- α-cristobalite SiO₂(101) surface with 4.9 OCH₃ groups per nm², C atom (in CH3; bonded to 3 H, and to C of the surface) of reacted AlMe2Cl (split into CH3AlCl (on O) and C2H6 (with CH3 from the slab, with no bond to the surface)), coverage 0.61 per nm²: r²SCAN+rVV10 (remark: other products may be lower) bonded C–H distance 1.09 Å, C–C(surface) bond distance 1.52 Å, height along the surface normal, measured from the adsorbate-free slab's topmost heavy atom 1.6 Å
- rock salt ZnO with Li on 4.17% of the cation sites and Al on 4.17% of the cation sites, stress-free, one quasi-random Zn44Li2Al2O48 cell: r²SCAN+rVV10 O effective coordination number 5.8, d_mean(O), bond length 2.111 Å
- Si(110) with a monolayer of H (one on each outermost Si atom), etch step (*Si)(*SiH)2SiH + F2(g) → (*Si)(*SiH)SiHF + *SiHF (F2 breaking the Si-Si chain bond), 1.25 nm² cell: RPBE//r²SCAN+rVV10 (remark: not checked against measurements; the molecule's second half may instead land elsewhere or escape) reaction energy ΔEr (product relative to isolated reactants) -5.83 eV
- Sn_Ga near the a-HfO₂/a-InGa₃Zn₂O₈ interface, 2.6 Å into the amorphous InGa3Zn2O8 from interface 1, at a site bonded to 4 O: HSE06 (remark: one site in one model; shallow levels aren't counted) stable charge q between the valence and conduction band edges of a-InGa₃Zn₂O₈ 1 e
- the reaction CH3CH(CH3)OH* → CH3CH(CH2)OH* + H* on Ir(111) precovered with 7.8 Cl per nm², 1.03 nm² cell: RPBE//rev-vdW-DF2 (remark: the layer rearranges into a higher form than its reference, and a lower one may exist; the search may have missed a lower arrangement of the layer) transition-state energy relative to the gas-phase reactant 2.25 eV, coverage-induced shift of the transition-state energy from its clean-surface value, both relative to the gas phase 1.30 eV
- GaN(0001) with 3 F per 4 outermost Ga atoms, ligand transfer F* + AlCl(CH3)2 → CH3* + AlFCl(CH3), which hands CH3 to a top Ga atom (originally bonded to 3 N and 3 F), 1.40 nm² cell: HSE06-D3(BJ)//r²SCAN+rVV10 (remark: not checked against measurements; other bonds change too; the polar slab has an unscreened field) E_ads of the reactant prior to reaction (more negative = stronger binding) -3.48 eV, net reaction energy including product desorption, relative to the separated reactants -0.93 eV, product desorption energy 3.72 eV
- In segregant at the Ti-terminated Ir(111)/TiN(111) coincidence interface, substituting on the most open Ir site, one solute atom per 1.02 nm², matched at 16:13 surface cells, rotated by 13.9°, TiN strained by 0.8% and 0.8%: r2SCAN (remark: not checked against measurements; an idealized interface, with no sites tried inside the TiN) E_seg relative to a substitutional site in bulk Ir (negative if bound) 0.27 eV
- amorphous ternary oxide containing indium and zinc in a mole ratio of 1 to 3, In atom (with a share of the trapped electrons; neighbours O at 2.12, 2.17, 2.27 and 2.31 Å; nearest metal Zn at 2.85 Å; 1.68 Å from the defect) at an O vacancy (charge 0; the missing O was bonded to 1 In and 3 Zn; nearest metals In at 1.7 Å, Zn at 1.8 Å, Zn at 2.1 Å, Zn at 2.5 Å and In at 3.3 Å): r2SCAN (remark: a learned potential made the glass; it may ionize in a larger cell) change in atomic-sphere s occupancy Δns (same atom, with the defect minus without) 0.13
- gaseous SeH(NHtBu), name: (tert-butylamido)hydridoselenium: binary-encounter-Bethe (BEB) theory on G0W0 levels//ωB97X-D3(BJ) (remark: this method missed its lab check) peak electron-impact total ionization cross section (TICS) 19.0 Å²
- ordered Hf₀.₅Zr₀.₅O₂ [Pc], (Sc(Hf)–Sc(Hf)) defect complex, polar orthorhombic phase, Hf and Zr in alternate (001) planes, charge -1, spin 1/2, about C1 symmetry, nucleus: O with 1 Sc at 2.06 Å, 1 Zr at 2.11 Å and 1 Hf at 2.16 Å, 2.63 Å from the atom with the most spin: HSE06 (remark: this charge is never the stable one) integrated p spin density inside the atomic PAW sphere 0.062 electrons
- amorphous ternary oxide containing gallium and zinc in a mole ratio of 2 to 1, O atom (neighbours Zn at 1.96 Å (which has 5 O), Zn at 1.98 Å (5 O), Ga at 2.00 Å (4 O), Zn at 2.02 Å (4 O)), defect-free, quenched sample 2, 1 eV broadening, energy scale calibrated to ZnO's measured peak: r²SCAN with a full core hole (remark: such values missed their lab check; a learned potential made the glass) onset energy of the oxygen K-edge NEXAFS spectrum at the 0.25 Mb level 532.19 eV, O K-edge XAS intensity-weighted average energy (IWAE, 528–548 eV) 538.86 eV, E_peak (O K-edge XAS, peak 1 of 3) 535.8 eV, O K-edge absorption peak energy (2nd of 3 peaks) 539.2 eV, energy position of peak 3 of 3 in the O K-edge absorption spectrum 546.3 eV
- reaction of PtF₆ with HCl to form PtClF₅ and HF in the gas phase: transition-state theory with Eckart tunneling on PW6B95-D3(BJ)//ωB97X-D3(BJ) (remark: the same calculation in ωB97M-V missed its lab check on rates; overstated, as the saddle lies below the reactants; strong spin-orbit coupling is left out) log10 of the bimolecular rate constant in cm³/(molecule·s) at 100 °C (high-pressure limit) -10.1, log10 of the bimolecular rate constant in cm³/(molecule·s) at 200 °C (high-pressure limit) -10.2, log10 of the bimolecular rate constant in cm³/(molecule·s) at 300 °C (high-pressure limit) -10.3, log10 of the bimolecular rate constant in cm³/(molecule·s) at 400 °C (high-pressure limit) -10.4
- gas-phase formation of WO(C₂H₅)F₃ and Al(C₂H₅)₂F from WOF₄ and Al(C₂H₅)₃ via ligand exchange: PBE0-D3(BJ)//ωB97X-D3(BJ) (remark: not checked against measurements) ΔHTS (298 K, singlet, step 2 of 2, vs. separated reactants) -56.3 kJ mol⁻¹
- Br-substituted 2H-MoS₂ (P63/mmc, 1.56% of S replaced, N_Br = 5.8×10²⁰ cm⁻³), bulk layered crystal, periodic array of neutral dopants, at the undoped r2SCAN+rVV10 lattice, site symmetry m, no spin-orbit coupling: LAK on r²SCAN+rVV10 geometries (remark: not checked against measurements; another form is close in energy, and other methods may prefer it) total spin moment per impurity 1 Bohr magnetons, magnetic moment of the bromine atom 0.07 Bohr magnetons, local magnetic moment on the neighbors of Br 0.95 Bohr magnetons
- GeO₂/Ge(001) interface with Al substituting the Ge of a dangling bond backed by two Ge and one O, 0.8 Å into the Ge from interface 1: HSE06 (remark: one site in one model; the defect moves or rebonds away from this site; a hybrid's energy for a metal is a doubtful reference; not checked against measurements) passivation reaction energy (negative if exothermic) exchanging atoms with fcc Al and Ge (Fermi level at mid-gap of Ge) -2.55 eV
- monoclinic hafnium oxide [P2₁/c], (Zr(Hf)–Zr(Hf)) defect complex, charge -1, spin 1/2, about C1 symmetry, nucleus: O with 2 Hf at 2.11 to 2.25 Å and 2 Zr at 2.15 to 2.21 Å, 2.21 Å from the atom with the most spin: HSE06 ¹⁷O A-tensor eigenvalue of smallest magnitude 5.80 MHz, ¹⁷O A-tensor eigenvalue of intermediate magnitude 7.96 MHz, principal component of A(¹⁷O) with the largest absolute value -11.6 MHz, core-polarisation term of the isotropic ¹⁷O HFCC 2.99 MHz